Simulation summary

Task: estimate the HSE06 with spin-orbit coupling where it matters, at 300 K result for monoclinic Zn4GaAlAs2Se4 (space group P2, no. 3) (carriers: holes).
Answer: valence-band DOS effective mass md* from HSE06 0.66 m0

Q: What does HSE06 with spin-orbit coupling where it matters, at 300 K give for triclinic Ag4SnGe3P4H12I8Br4 (space group P1, no. 1) (carriers: holes)?
A: The valence-band DOS effective mass md* from HSE06 is 0.57 m0.

Task: estimate the HSE06 with spin-orbit coupling where it matters, at 300 K result for monoclinic MgZnAl2GeTe3 (space group Pc, no. 7).
Answer: valence-band DOS effective mass md* from HSE06 0.58 m0

Task: estimate the HSE06 with spin-orbit coupling where it matters, at 300 K result for orthorhombic AgZnAlTe3 (space group C2221, no. 20) (carriers: holes).
Answer: valence-band DOS effective mass md* from HSE06 0.45 m0

Q: What does HSE06 with spin-orbit coupling where it matters, at 300 K give for Ag2BeSiSe2S2 (space group C2)?
A: The valence-band DOS effective mass md* from HSE06 is 1.05 m0.

Q: What does HSE06 with spin-orbit coupling where it matters, at 300 K give for monoclinic MgHg2Te3 (space group Cc, no. 9)?
A: The valence-band DOS effective mass md* from HSE06 is 0.73 m0.

Q: What does HSE06 with spin-orbit coupling where it matters, at 300 K give for MgZnBe2Te4 (space group P21)?
A: The valence-band DOS effective mass md* from HSE06 is 0.51 m0.

Task: estimate the HSE06 with spin-orbit coupling where it matters, at 300 K result for orthorhombic ZnAl2As2Te (space group Cmc21, no. 36) (carriers: holes).
Answer: valence-band DOS effective mass md* from HSE06 0.46 m0